Crystal, Symmetry, Method, Remark, Mixing enthalpy with respect to I-4m2 BaAu2ZnIn and I-4m2 BaAu2GaIn [meV/atom]
Au4Ba2GaIn2Zn, C222, DFT (LDA), doubtful: it includes the strain energy of another functional's geometry, 1.565